Calculated properties

r2SCAN meta-GGA run on Co4 Ga3 In3 Mn2 [I4/mmm, no. 139] finished: density of states within about 0.4 eV of the Fermi energy = 0.642 states/eV per atom, spin polarization near the Fermi level = -38.60 %, max. atomic spin moment m_s = 3.726 μ_B
BEEF-vdW run on Co1 Cs2 Rh1 S4 [Imm2, no. 44] finished: density of states within about 0.4 eV of the Fermi energy = 0.639 states/eV per atom, spin polarization near the Fermi level = -28.48 %, max. atomic spin moment m_s = 1.232 μ_B
r2SCAN meta-GGA run on Au8 Sc1 Ta1 [P4/m, no. 83] finished: density of states within about 0.4 eV of the Fermi energy = 0.352 states/eV per atom, maximum phonon frequency at Γ (simulation cell) = 221.1 cm-1
HISS run on Ag4 Bi3 Cu4 Sb1 [P4̄3m, no. 215] finished: density of states within about 0.4 eV of the Fermi energy = 0.313 states/eV per atom, maximum phonon frequency at Γ (simulation cell) = 167.8 cm-1, alloy formation enthalpy from the F4̄3m parent compounds AgCuSb and AgCuBi = -0.199 meV atom⁻¹
DFT-LDA run on C5 Sn3 [P4̄3m, no. 215] finished: density of states within about 0.4 eV of the Fermi energy = 0.207 states/eV per atom, ΔH_mix from the Fd3̄m end members C and Sn = 1153 meV atom⁻¹
DFT-LDA run on Ag1 Ga3 Pd2 Sr3 Zn3 [Cm, no. 8] finished: density of states within about 0.4 eV of the Fermi energy = 0.491 states/eV per atom
DFT-LDA run on Co3 Ta2 V1 [R3̄m, no. 166] finished: density of states within about 0.4 eV of the Fermi energy = 1.117 states/eV per atom
r2SCAN+rVV10 run on O2 W1 [I4/mmm, no. 139] finished: density of states within about 0.4 eV of the Fermi energy = 1.283 states/eV per atom, maximum phonon frequency at Γ (simulation cell) = 562.3 cm-1
HSE06 hybrid DFT run on N2 Y1 Zr1 [C2/m, no. 12] finished: density of states within about 0.4 eV of the Fermi energy = 0.210 states/eV per atom, maximum phonon frequency at Γ (simulation cell) = 551.6 cm-1
r2SCAN+SOC run on C1 Ge2 La1 W2 [P4/mmm, no. 123] finished: density of states within about 0.4 eV of the Fermi energy = 0.400 states/eV per atom
AM05 run on VMoTaO6 [P42nm] (remark: not the ground state) finished: density of states within about 0.4 eV of the Fermi energy = 0.476 states/eV per atom, spin polarization near the Fermi level = 73.76 %, max. atomic spin moment m_s = 1.767 μ_B
r2SCAN meta-GGA run on BaCuSn2Ge [I4mm] finished: density of states within about 0.4 eV of the Fermi energy = 0.244 states/eV per atom, maximum phonon frequency at Γ (simulation cell) = 189.8 cm-1, alloy formation enthalpy from the I4mm parent compounds BaCuSn₃ and BaCuGe₃ = 9.316 meV atom⁻¹
DFT (PBEsol) run on B2 Fe1 Ni2 Pt1 [Fmm2, no. 42] finished: density of states within about 0.4 eV of the Fermi energy = 0.777 states/eV per atom, spin polarization near the Fermi level = -23.20 %, maximum phonon frequency at Γ (simulation cell) = 578.5 cm-1, max. atomic spin moment m_s = 1.790 μ_B
DFT (PBEsol) run on Al5 In3 [Amm2, no. 38] finished: density of states within about 0.4 eV of the Fermi energy = 0.437 states/eV per atom, maximum phonon frequency at Γ (simulation cell) = 310.9 cm-1
rSCAN run on HfTi2Ir9 [P-3m1] finished: density of states within about 0.4 eV of the Fermi energy = 0.681 states/eV per atom
HSE12 run on Ti3RuNiCu [P4mm] finished: density of states within about 0.4 eV of the Fermi energy = 0.445 states/eV per atom